Ti5Si (space group Cmmm) / PBEsol+DMFT / largest lasting moment of a d shell in the paramagnet: 0.215 μB / largest instantaneous moment of a d shell: 1.677 μB / mass enhancement of the quasiparticles: 1.232
Mn2NiPdAl4 (space group Pmmm), +3% isotropic strain within the (001) plane / PBEsol+DMFT / largest lasting moment of a d shell in the paramagnet: 2.357 μB / largest instantaneous moment of a d shell: 2.834 μB
FeAlGe (space group P42/mmc) / PBEsol+DMFT / largest lasting moment of a d shell in the paramagnet: 0.262 μB / largest instantaneous moment of a d shell: 1.670 μB / mass enhancement of the quasiparticles: 1.314
CaCoNiSi2 (space group I-4m2) / PBEsol+DMFT / largest lasting moment of a d shell in the paramagnet: 0.268 μB / largest instantaneous moment of a d shell: 1.373 μB / mass enhancement of the quasiparticles: 1.315
Mn3N2 (space group I4/mmm), -1% isotropic strain within the (001) plane / PBEsol+DMFT (remark: not the ground state) / largest lasting moment of a d shell in the paramagnet: 3.726 μB / largest instantaneous moment of a d shell: 3.897 μB
BaLa2Co (space group R-3m) / PBEsol+DMFT / largest lasting moment of a d shell in the paramagnet: 0.032 μB / largest instantaneous moment of a d shell: 1.378 μB / mass enhancement of the quasiparticles: 1.035
Mn2Fe3Pd2 (space group I4mm) / PBEsol+DMFT / largest lasting moment of a d shell in the paramagnet: 3.347 μB / largest instantaneous moment of a d shell: 3.557 μB
TiMoFe2As4 (space group Pm), fixed CrMoFe2As4 cell / PBEsol+DMFT / largest lasting moment of a d shell in the paramagnet: 1.526 μB / largest instantaneous moment of a d shell: 2.190 μB / mass enhancement of the quasiparticles: 2.458
V3HgN2 (space group P63/mmc) / PBEsol+DMFT / largest lasting moment of a d shell in the paramagnet: 0.376 μB / largest instantaneous moment of a d shell: 1.906 μB / mass enhancement of the quasiparticles: 1.456
PdFeCo6 (space group Cmmm) / PBEsol+DMFT / largest lasting moment of a d shell in the paramagnet: 2.162 μB / largest instantaneous moment of a d shell: 2.567 μB
Mn2IrCo2CuAl2 (space group P-4m2), P-4m2 chemical order, 100% hetero-pairs / PBEsol+DMFT / largest lasting moment of a d shell in the paramagnet: 3.368 μB / largest instantaneous moment of a d shell: 3.559 μB
FeCuC5N6O (space group I4mm) / PBEsol+DMFT / largest lasting moment of a d shell in the paramagnet: 0.739 μB / largest instantaneous moment of a d shell: 1.526 μB
V2Se3 (space group R-3c) / PBEsol+DMFT (remark: not the ground state) / largest lasting moment of a d shell in the paramagnet: 1.279 μB / largest instantaneous moment of a d shell: 2.172 μB / mass enhancement of the quasiparticles: 2.782
Pt2PdFe9 (space group P4/mmm) / PBEsol+DMFT / largest lasting moment of a d shell in the paramagnet: 2.121 μB / largest instantaneous moment of a d shell: 2.545 μB
FeCoPd5 (space group R3m) / PBEsol+DMFT / largest lasting moment of a d shell in the paramagnet: 2.892 μB / largest instantaneous moment of a d shell: 3.027 μB
MoCr4Al (space group F-43m), +1.5% strain applied along the [110] axis / PBEsol+DMFT / largest lasting moment of a d shell in the paramagnet: 0.159 μB / largest instantaneous moment of a d shell: 1.947 μB / mass enhancement of the quasiparticles: 1.232
TiCrIrZn (space group F-43m), -1% uniaxial strain along [001] / PBEsol+DMFT / largest lasting moment of a d shell in the paramagnet: 3.086 μB / largest instantaneous moment of a d shell: 3.391 μB
Fe4IrAl5 (space group P4/mmm), -1.6% biaxial strain in the (001) plane / PBEsol+DMFT / largest lasting moment of a d shell in the paramagnet: 0.566 μB / largest instantaneous moment of a d shell: 1.710 μB / mass enhancement of the quasiparticles: 1.633
Ta2VWC3 (space group Cm) / PBEsol+DMFT / largest lasting moment of a d shell in the paramagnet: 0.144 μB / largest instantaneous moment of a d shell: 1.782 μB / mass enhancement of the quasiparticles: 1.092
NiGe3S2Te2 (space group R-3m), on the lattice of SnGe3S2Te2 / PBEsol+DMFT / largest lasting moment of a d shell in the paramagnet: 0.741 μB / largest instantaneous moment of a d shell: 1.043 μB / mass enhancement of the quasiparticles: 1.865
CaMnO2 (space group P4/mmm), fixed CaFeO2 cell / PBEsol+DMFT / largest lasting moment of a d shell in the paramagnet: 4.467 μB / largest instantaneous moment of a d shell: 4.532 μB
Cr2CoGe (space group P4/mmm) / PBEsol+DMFT / largest lasting moment of a d shell in the paramagnet: 0.323 μB / largest instantaneous moment of a d shell: 1.972 μB / mass enhancement of the quasiparticles: 1.434
CoNi3 (space group P-6m2), +1.5% (0001) biaxial strain, out-of-plane dimension fixed / PBEsol+DMFT / largest lasting moment of a d shell in the paramagnet: 1.086 μB / largest instantaneous moment of a d shell: 1.714 μB / mass enhancement of the quasiparticles: 2.470
TiTa2VC3 (space group R3m) / PBEsol+DMFT / largest lasting moment of a d shell in the paramagnet: 0.348 μB / largest instantaneous moment of a d shell: 1.842 μB / mass enhancement of the quasiparticles: 1.184
Ta2Mn2Cr3Ru (space group Pmmm) / PBEsol+DMFT / largest lasting moment of a d shell in the paramagnet: 2.848 μB / largest instantaneous moment of a d shell: 3.216 μB
Hf2MoSiC4 (space group P3m1), P3m1 chemical order, 40% hetero-pairs / PBEsol+DMFT / largest lasting moment of a d shell in the paramagnet: 0.205 μB / largest instantaneous moment of a d shell: 1.732 μB / mass enhancement of the quasiparticles: 1.132
Mg6Rh2Pt (space group P-3m1), +1% isotropic strain within the (0001) plane / PBEsol+DMFT / largest lasting moment of a d shell in the paramagnet: 0.026 μB / largest instantaneous moment of a d shell: 0.944 μB / mass enhancement of the quasiparticles: 1.037
La2NiAl4Ge2 (space group I4/mmm) / PBEsol+DMFT / largest lasting moment of a d shell in the paramagnet: 0.008 μB / largest instantaneous moment of a d shell: 0.965 μB / mass enhancement of the quasiparticles: 1.017
CoAgCu3 (space group R3m) / PBEsol+DMFT / largest lasting moment of a d shell in the paramagnet: 1.209 μB / largest instantaneous moment of a d shell: 1.737 μB / mass enhancement of the quasiparticles: 3.211
Mn7Sn (space group Fm-3m) / PBEsol+DMFT / largest lasting moment of a d shell in the paramagnet: 3.742 μB / largest instantaneous moment of a d shell: 3.852 μB
FePtNi4 (space group Cmmm), +4.5% isotropic strain within the (100) plane / PBEsol+DMFT / largest lasting moment of a d shell in the paramagnet: 2.696 μB / largest instantaneous moment of a d shell: 2.879 μB
KV2S2O (space group P4/mmm), -0.8% biaxial strain in the (001) plane / PBEsol+DMFT / largest lasting moment of a d shell in the paramagnet: 1.906 μB / largest instantaneous moment of a d shell: 2.365 μB